Simulation summary

dititanium nitride in No. 136, vacancy-mediated migration of Na, Ti-site substitutional–vacancy pair, vacancy also on the Ti site | r²SCAN | Na magnetic moment at the saddle point: 0.01 Bohr magnetons | relaxation volume at the saddle point: 2.3 Å^3 | shortest Na–N separation in the transition-state geometry: 2.16 angstrom
tantalum diboride in No. 191, one added atom of sodium, on a B site, having kicked out the B atom | r²SCAN | Na magnetic moment: 0 Bohr magnetons | relaxation volume: 23.7 Å^3 | closest Na-B contact: 2.06 angstrom | closest Na-Ta contact: 2.60 angstrom